Calculated properties

1. Mg$_2$SrSb$_2$ (P$\bar{3}$m1, #164), in the CaMg$_2$Sb$_2$ lattice: PBEsol electron effective mass 0.29 m0